DFT results

Formula & Symmetry & Theory & Result \\
\hline
Ba2CuSbO6 & Fm-3m, no. 225 & HSE06 hybrid DFT & calculated least direct gap 1.07 eV \\
KBa2Te2 & P4/nmm, no. 129 & r2SCAN meta-GGA & formation energy -1.64 eV/atom \\